Simulation summary

Calculations on a FeZn(1 1 0) slab in P4/mmm, no. 123 (10.7 Å film) with HISS (remark: doubtful: the cells may be in different spin or electronic states, so their differences needn't come from the stated change) yield a density of states within about 0.2 eV of the Fermi level of 0.240 states/eV per atom, a spin polarisation near the Fermi level of -19.36 % and a largest spin moment on one atom of 3.089 μB.
With rev-vdW-DF2, we obtain for Te substituting for Se (next to 3 Cd and 1 Mg) in MgCd6ZnSe8 in P-42m (1 in 16) (remark: doubtful: it includes the strain energy of another functional's geometry) a substitution energy of 0.57 eV.
Calculations on the (100) surface of ZrCu2Si2 in I4/mmm (5.6 Å film) with r2SCAN+SOC (remark: doubtful: it includes the strain energy of another functional's geometry) yield a surface energy of 1.87 J/m2.
Calculations on a cadmium substitutional on indium in Hf4ZnInC2 in P-6m2, no. 187 (1 in 4) with r2SCAN meta-GGA yield a lattice constant a of 3.283 Å, a lattice constant c of 14.52 Å, a mean distance from the doped site to its 12 nearest neighbours of 3.208 Å and a change in volume per atom of -0.014 %.
With PBEsol+SOC, we obtain for a Cr4Al(1 1 0) slab in I4/m, no. 87 (4.5 Å film) (remark: doubtful) a density of states within about 0.2 eV of the Fermi level of 0.854 states/eV per atom, a largest spin moment on one atom of 1.287 μB and a largest orbital moment on one atom, in size of 0.009 μB.
With r2SCAN meta-GGA, we obtain for an iron substitutional on germanium in Ga2GeO5 in Pnnm, no. 58 (1 in 4) a substitution energy of 2.39 eV.
Calculations on a lead substitutional on gallium (site 2 of 4) in In2Ga4P5As in P3m1, no. 156 (25% Pb) with r2SCAN meta-GGA yield a lattice constant a of 4.043 Å, a lattice constant c of 20.63 Å, a mean distance from the doped site to its 4 nearest neighbours of 2.764 Å and a change in volume per atom of 8.356 %.
Calculations on a Rb2TiBr4I2(0 1 0) slab in C2/m, no. 12 (3.7 Å film) with r2SCAN meta-GGA yield an electron affinity of 4.70 eV.